Simulation summary

r2SCAN+U (on a learned potential's structures, which DFT didn't relax again where its forces were small, with any size correction from that potential's own relaxations) run on Fe2O3 in Pna21, ion: O, by: vacancy, directions: 1 (remark: here with no correction for the supercell's size) finished: Em(V_O) along the lowest-barrier path = 1.11 eV